Simulation summary

When Ti₂VO₅ (space group Cmcm, no. 63) is calculated with PBE+U, the energy of formation is -3.17 eV per atom.